Computed values

AgBC$_4$N$_4$ (silver tetracyanoborate) (space group P$\bar{4}$3m) by PBEsol (remark: doubtful: two programs disagree under PBEsol) -> aggregate shear-wave velocity V$_S$ 1.463 km s⁻¹, Debye temperature Θ$_D$ from the average sound velocity 188.1 K
intermetallic CaLaPdCu (space group F$\bar{4}$3m), barium at the lanthanum position (BaLa), substitution level 1/8 by HSE06 (remark: doubtful) -> energy of substitution 0.7 eV
Y3Fe4Ga4 (space group I-43m), (001) surface, 7.3 Å film by PBEsol -> calculated electronic band gap 0.0 eV
BCuHgSe$_4$Zn (space group C2) by LDA (remark: doubtful: it includes the strain energy of another functional's geometry) -> alloy formation enthalpy from the I$\bar{4}$ parent compounds CuHg$_2$BSe$_4$ and CuZn$_2$BSe$_4$ -11.69 meV atom⁻¹
intermetallic NbCo (space group Pmma) by r2SCAN -> density of states within about 0.4 eV of the Fermi energy 1.006 states/eV per atom
Al$_4$AsInPSb$_3$ (space group Cm) by PBEsol (remark: doubtful) -> orientationally averaged effective hole mass (harmonic average) 0.178 m₀
titanium aluminum oxide (Ti$_3$AlO) (space group Cmcm) by r2SCAN -> density of states within about 0.4 eV of the Fermi energy 0.592 states/eV per atom
rocksalt plutonium bismuthide by r2SCAN (remark: not the ground state) -> atomic volume 34 Å3/atom
intermetallic Co$_5$Ni (space group P$\bar{6}$2m), (10$\bar{1}$0) facet, 7.4 Å thick film by r2SCAN+rVV10 (remark: doubtful) -> DOS spin polarization near E$_F$ -54.25 %
manganese iron tin fluoride (Mn$_3$FeSn$_2$F$_{12}$) (space group C2) by PBEsol+DMFT -> highest long-lived on-site d-electron moment in the paramagnetic (PM) phase 4.913 μB, maximum instantaneous local moment of a d shell 4.921 μB
AgSbS$_2$ (silver antimony disulfide) (space group Pnma), phosphorus at the antimony position (PSb), substitution level 1/8 by PET-OMAD-S (machine-learned potential) -> energy of substitution 0.4 eV
intermetallic Ti$_4$CdCu (space group Pmmn) by PBEsol -> formation energy per atom -0.1 eV atom⁻¹